Computed values

With GGA-PBEsol, we obtain for CdAt2 (space group Fdd2) a conduction-band effective mass of 0.15 m_e.

Calculations on ThNiAl(101̄0) surface (space group No. 189) (12.0 Å thick film) with GGA-PBEsol yield a surface energy per unit area of 1.70 J/m2.

With PET-OMAD-S (machine-learned potential), we obtain for the (11-20) surface of LaSeF (space group P63/mmc) (8.4 Å film) a surface energy per unit area of 0.35 J/m2.

Calculations on Te substituting for Sb (site 2 of 8) in Ga5Al3Sb8 (space group Cm) (1 in 24) with PET-MAD-S 1.6+D3(BJ) (machine-learned potential) yield an energy of substitution of 0.00 eV.

With DFT-LDA, we obtain for FeCo₆Ni₂ (space group No. 71) a magnetic moment of 1.49 μB/atom.

With LMBJ, we obtain for Al₂NP (space group No. 1) a conduction-band effective mass of 0.47 m_e.

Calculations on ZrNbTa₂Si₂ (space group No. 99) with r²SCAN yield a length of lattice vector a of 3.774 angstrom, a c lattice constant of 7.319 angstrom, a ρ of 9.592 g/cm^3, an average nearest-neighbor distance ⟨dNN⟩ of 2.700 angstrom and an avg. distance from Si to its 9 NNs of 2.734 angstrom.

With r²SCAN, we obtain for the point defect Vac_V⁰ (next to 6 Ga and 6 V) in V₅Ga₃ (space group No. 119) (simulation box of 32 atoms) an average nearest-neighbor outward relaxation at the defect site of -0.025 angstrom and a largest displacement of a host atom of 0.135 angstrom.